Computed values

compound, symmetry, theory, remark, energy relative to the composition-weighted average of AgInSeTe and AgInSTe in their I212121 forms [meV/atom]
Ag2In2SeSTe2, C2, r2SCAN+D3(BJ), doubtful: it includes the strain energy of another functional's geometry, -0.594